clean m-HfO₂(1̄11), Hf atom (in C9H17HfN2; bonded to 2 N and 5 C, and to 3 O of the surface) of the adsorbed product of the step HfCp(NMe2)3 → Hf(C5H5)(NMe2)2* + NMe2*, adsorbed at an areal density of 0.76/nm²
functional: r2SCAN ΔSCF on r2SCAN+rVV10 geometries
remark: not checked against measurements; the product may have lower forms; less sure for a transition metal in a compound
binding-energy shift of the Hf 4f7/2 photoemission line relative to the Hf site bonded to 3 N and 5 C in the gas-phase HfCp(NMe2)3 precursor: 1.21 eV
initial-state part of the Hf 4f7/2 shift (relative to Hf bonded to 3 N and 5 C in gaseous HfCp(NMe2)3): 2.19 eV
final-state (screening) part of the Hf 4f7/2 shift (relative to Hf bonded to 3 N and 5 C in gaseous HfCp(NMe2)3): -0.98 eV

amorphous SiO₂ with 4.1 OH groups/nm², Hf atom (in a molecule with no bond to the surface; bonded to O and 11 C) of intact adsorbed Hf(MeCp)2Me(OMe), adsorbed at an areal density of 0.69/nm²
functional: r2SCAN ΔSCF on r2SCAN+rVV10 geometries
remark: not checked against measurements; one small patch, and a learned potential made the glass; the surface is metastable, as it has a lower form; less sure for a transition metal in a compound
core-level Hf 4f7/2 binding-energy shift (relative to Hf bonded to O and 11 C in gaseous Hf(MeCp)2Me(OMe)): 0.48 eV
initial-state part of the Hf 4f7/2 shift (relative to Hf bonded to O and 11 C in gaseous Hf(MeCp)2Me(OMe)): 1.10 eV
final-state (screening) part of the Hf 4f7/2 shift (relative to Hf bonded to O and 11 C in gaseous Hf(MeCp)2Me(OMe)): -0.62 eV